M05 run on orthorhombic GaMg2PN4 (Pmn21, No. 31), +1.6% (001) biaxial strain, out-of-plane dimension fixed finished: computed E_gap = 4.98 eV
HSEsol run on Zr2S (P63/mmc), -0.75% uniaxial strain along [0001] finished: D(E) averaged from about 0.2 eV below to about 0.2 eV above EF = 0.300 states/eV per atom, energy difference ΔE with respect to the unstrained lattice = 0.858 meV per atom, uniaxial stress σ (positive in tension) = -1.850 GPa
vdW-DF-cx run on trigonal Zn3La2 (P-3m1, No. 164) finished: D(E) averaged from about 0.2 eV below to about 0.2 eV above EF = 0.773 states/eV per atom
optB88-vdW run on cubic Zr3Te (Pm-3m, No. 221) finished: D(E) averaged from about 0.2 eV below to about 0.2 eV above EF = 1.262 states/eV per atom
DFT-LDA run on Ga2CO (I-42d) finished: E_f = -0.67 eV/atom
HSE run on tetragonal lithium thiogallate (LiGaS2) (P-4m2, No. 115) finished: computed lowest direct band-gap energy E_dir = 3.429 eV [measured: LiGaS2 (Pna21): band gap 4.15 eV]
HSE run on Hf3TiRh4Bi4 (P-43m) finished: min. optical phonon freq. at Γ (imag. as negative) = 73.27 1/cm
HSE run on orthorhombic ZnCd2MgTe4 (Pmm2, No. 25) finished: computed E_gap = 2.01 eV
GGA-PBEsol run on rhombohedral AlInN2 (R3m, No. 160) (remark: without LO-TO splitting) finished: ω_max(Γ) = 769 1/cm
r²SCAN run on PdPt2Sb2 (R-3m), +2% uniaxial strain along [1-100], other dimensions held finished: min. optical phonon freq. at Γ (imag. as negative) = 58.81 1/cm
HSE run on tetragonal CaCs2H2F2 (I4/mmm, No. 139) finished: min. optical phonon freq. at Γ (imag. as negative) = 50.00 1/cm
MACE-MPA-0 (machine-learned potential) run on Ru2Si (I4/mmm), on the lattice of Pt2Si (remark: doubtful; without LO-TO splitting) finished: ω_max(Γ) = 301 1/cm